Simulation summary

r2SCAN run on Hf4CN2 (No. 1), P1 atomic arrangement with 25% mixed pairs finished: near-Fermi-level density of states (DOS, window half-width ≈ 0.4 eV) = 0.278 states/eV per atom, relative energy vs. C2/m ordering = -23.20 meV per atom
HSE06 run on ordered Pb2NBr0.5I0.5 (No. 166) finished: computed E_g = 0.00 eV
TPSS run on Ag4Sr (No. 139) (remark: doubtful: it includes the strain energy of another functional's geometry) finished: heat of formation = -0.06 eV atom⁻¹
PBEsol run on Ag3RbI6 (No. 65), at 1.5 GPa finished: near-Fermi-level density of states (DOS, window half-width ≈ 0.2 eV) = 0.432 states/eV per atom
PBEsol run on Pb3FeMn2 (No. 65), fixed Mn2FeSn3 cell finished: mean NN distance = 2.640 Å, Pb-site bond length averaged over the 6 nearest neighbours = 2.658 Å
SevenNet-l3i5 (machine-learned potential) run on Y8Fe (P-62m) finished: heat of formation = 0.04 eV atom⁻¹
r2SCAN run on ordered In0.5Ga0.5Se (No. 156) finished: orientationally averaged effective hole mass (harmonic average) = 0.282 mₑ
SevenNet-l3i5 (machine-learned potential) run on Ta5Nb3 (P4/mmm) finished: polycrystalline shear modulus in the Voigt-Reuss-Hill approximation = 15.05 GPa, polycrystalline Young's modulus (Hill) = 43.98 GPa, single-crystal elastic constant C11 = 235.5 GPa, single-crystal elastic constant C12 = 168.1 GPa, single-crystal elastic constant C13 = 168.2 GPa, single-crystal elastic constant C33 = 235.9 GPa